First-principles data

Task: estimate the r2SCAN result for Sc₂Pd₂In (space group Immm).
Answer: CIELAB lightness L* 73, CIE 1976 a* coordinate 3, CIE 1976 b* coordinate 4 and C* (CIELAB color) 5

Task: estimate the r2SCAN result for Mg₂IrAl (space group P6₃/mmc).
Answer: CIELAB lightness L* 74, CIE 1976 a* coordinate -2, CIE 1976 b* coordinate -8 and C* (CIELAB color) 9

Task: estimate the r2SCAN result for CaNiCuP₂ (space group I4̄m2).
Answer: CIELAB lightness L* 69, CIE 1976 a* coordinate 3, CIE 1976 b* coordinate -3 and C* (CIELAB color) 5

Q: What does r2SCAN give for YPd₃ (space group I4/mmm)?
A: The CIELAB lightness L* is 76, the CIE 1976 a* coordinate is -1, the CIE 1976 b* coordinate is -1 and the C* (CIELAB color) is 1.

Task: estimate the r2SCAN+U result for Sr₃Mn₂RuO₉ (space group P3̄m1).
Answer: CIELAB lightness L* 56, CIE 1976 a* coordinate -3, CIE 1976 b* coordinate -2 and C* (CIELAB color) 4

Q: What does r2SCAN+rVV10 give for Y₆SnTe₃S₂ (space group C2/m)?
A: The CIELAB lightness L* is 64, the CIE 1976 a* coordinate is -1, the CIE 1976 b* coordinate is 2 and the C* (CIELAB color) is 2.

Task: estimate the r2SCAN result for Sr₂AmVO₆ (space group Fm3̄m).
Answer: CIELAB lightness L* 35, CIE 1976 a* coordinate 2, CIE 1976 b* coordinate -17 and C* (CIELAB color) 17

Task: estimate the r2SCAN result for La₂Pt₄AlSi₃ (space group P4̄m2).
Answer: CIELAB lightness L* 71, CIE 1976 a* coordinate 7, CIE 1976 b* coordinate 0.00 and C* (CIELAB color) 7

Q: What does r2SCAN give for CaRuIn4 (space group Cmcm)?
A: The CIELAB lightness L* is 82, the CIE 1976 a* coordinate is 0.00, the CIE 1976 b* coordinate is 3 and the C* (CIELAB color) is 3.

Task: estimate the r2SCAN result for ScZrIr (space group Pnma).
Answer: CIELAB lightness L* 73, CIE 1976 a* coordinate 4, CIE 1976 b* coordinate 1 and C* (CIELAB color) 4

Task: estimate the r2SCAN result for Ba₅In₂Al₃Sn (space group P6̄m2).
Answer: CIELAB lightness L* 74, CIE 1976 a* coordinate 4, CIE 1976 b* coordinate -1 and C* (CIELAB color) 4

Task: estimate the r2SCAN result for LaYIn2 (space group Fm-3m).
Answer: CIELAB lightness L* 82, CIE 1976 a* coordinate 3, CIE 1976 b* coordinate -3 and C* (CIELAB color) 4

Q: What does r2SCAN give for Sc4NiZn2Ga (space group R-3m)?
A: The CIELAB lightness L* is 73, the CIE 1976 a* coordinate is 2, the CIE 1976 b* coordinate is 0.00 and the C* (CIELAB color) is 2.

Task: estimate the r2SCAN result for VNi7 (space group Fm-3m).
Answer: CIELAB lightness L* 86, CIE 1976 a* coordinate 2, CIE 1976 b* coordinate 1 and C* (CIELAB color) 2

Task: estimate the r2SCAN result for TiIrPdCu (space group F4̄3m).
Answer: CIELAB lightness L* 77, CIE 1976 a* coordinate 1, CIE 1976 b* coordinate -7 and C* (CIELAB color) 7

Q: What does r2SCAN give for Zr₂TiAg (space group P4/mmm)?
A: The CIELAB lightness L* is 84, the CIE 1976 a* coordinate is 1, the CIE 1976 b* coordinate is 8 and the C* (CIELAB color) is 9.